First-principles data

formula  symmetry  system  theory  remark  result  measured
W-Ta-Mo-Ru compound WTaMoRu  P4mm  -  HSE06 hybrid DFT  -  calculated band gap 0.00 eV  -
CsYIn2Br5Cl  P1  -  DFT (PBEsol)  -  volume 38.7 Å³ per atom  -
LaScGeO5  C2/c  -  DFT (PBEsol)  -  volume 13.3 Å³ per atom  -
Sn2Cd3SSe4  Imm2  -  DFT (PBEsol)  -  volume 29.5 Å³ per atom  -
Re3Ag  Cmmm  -  r2SCAN meta-GGA  -  density 17.86 g/cm³; mean distance to the nearest neighbour 2.660 Å; lattice constant a 2.911 Å; lattice constant b 4.495 Å; lattice constant c 9.473 Å; mean distance from the Re site to its first shell of neighbours 2.855 Å  -
Pb2ZnSn3Se6  C2/m  -  r2SCAN meta-GGA  -  lowest optical phonon at the zone centre (negative if imaginary) -88.45 cm⁻¹  -
Heusler MnCo2Ti  -  -  PET-OMat-S (machine-learned potential)  -  volume 12.5 Å³ per atom  -
indium aluminum phosphide InAl4P5  R3m  under an applied pressure of 4.5 GPa  r2SCAN meta-GGA  without LO-TO splitting  highest zone-center phonon frequency 501 cm⁻¹  -
Ga5AsSb4  Cm  at the lattice parameters of In5AsSb4  HISS+SOC  doubtful: the gap is so narrow that the bands may be crossed or inverted  calculated smallest direct gap 0.038 eV  unstrained GaAs0.2Sb0.8 (alloy, F-43m): band gap 0.68 eV (polycrystal, 300 K, optical)
AgZn2AlSe2S2  Fmm2  -  DFT (PBEsol)  -  transverse speed of sound in a polycrystal 2.325 km/s; elastic Debye temperature 279.4 K  -
Rh2PtAl3  P4/mmm  -  HSEsol  -  density of states within about 0.4 eV of the Fermi level 0.320 states/eV per atom  -
YSb  P63/mmc  -  DFT-LDA  -  calculated band gap 0.00 eV  -
Pd5SiP  P4/mmm  -  HSE12  -  volume 14.4 Å³ per atom  -
indium gallium selenide In3GaSe4  R3m  uniaxial strain ε = -0.8% along [11-20]  r2SCAN+D3(BJ)  -  volume 28.2 Å³ per atom  -
strontium bismuth silver selenide SrBiAgSe3  Cmcm  -  HSE06 hybrid DFT  -  calculated band gap 1.80 eV  -
SnBeSeTe  P63mc  -  BEEF-vdW  -  lowest optical phonon at the zone centre (negative if imaginary) 10.14 cm⁻¹  -